{"formula": "Bi1 Ca2 I1", "sg": "R-3m", "xc": "vdW-DF-cx", "directionally averaged hole effective mass (harmonic mean) [mₑ]": 0.376}
{"formula": "Pb3 S4 Se1 Sn2", "sg": "R3m", "xc": "HLE17", "remark": "doubtful", "electron effective mass [mₑ]": 0.21}
{"formula": "Al2 Ca1 Mg2", "sg": "I4/mmm", "xc": "DFT-PBEsol", "enthalpy of formation [eV per atom]": -0.10}
{"formula": "Au3 Zn1", "sg": "P4/mmm", "xc": "HSE12", "lowest optical phonon frequency at Γ (imaginary shown as negative) [cm⁻¹]": 57.07}
{"formula": "Cd1 Se1 Te1 Zn1", "sg": "I212121", "xc": "r²SCAN+D3(BJ)-ATM", "enthalpy of formation [eV per atom]": -0.64}
{"formula": "Ga7 P4 Sb3", "sg": "R3m", "xc": "PET-OMat-S (machine-learned potential)", "enthalpy of formation [eV per atom]": -0.22}
{"formula": "Al1 In1 P1 Sb1", "sg": "P21/m", "xc": "hybrid DFT (HSE06)", "calculated band gap Eg [eV]": 0.00}
{"formula": "Al3 Mn2 Os1", "sg": "P4/mmm", "xc": "DFT (r2SCAN)", "remark": "doubtful", "lowest optical phonon frequency at Γ (imaginary shown as negative) [cm⁻¹]": 127.8}
{"formula": "Na6OTe2", "sg": "P-3m1", "xc": "PBEsol+D4", "K0 [GPa]": 27}
{"formula": "CaGa2O4", "sg": "Fd-3m", "xc": "PET-MAD-S 1.6 (machine-learned potential)", "GH [GPa]": 45.53, "E_Hill [GPa]": 124.7, "elastic stiffness constant C11 [GPa]": 184.7, "elastic stiffness constant C12 [GPa]": 147.2, "elastic stiffness constant C44 [GPa]": 81.13, "maximum zone-centre phonon frequency ω_max of the modelled cell [cm⁻¹]": 704.6}
{"formula": "Fe2 O7 Sb2", "sg": "C2/m", "xc": "rev-vdW-DF2", "remark": "not the ground state; doubtful: it includes the strain energy of another functional's geometry", "enthalpy of formation [eV per atom]": -1.21}
{"formula": "SnSTe", "sg": "C2/m", "xc": "r²SCAN+rVV10", "unit cell dimension a [Å]": 13.34, "b [Å]": 3.868, "length of lattice vector c [Å]": 6.717, "ρ_calc [g cm⁻³]": 5.360, "mean nearest-neighbour distance [Å]": 2.710, "lattice parameter β (conventional cell) [°]": 95.39}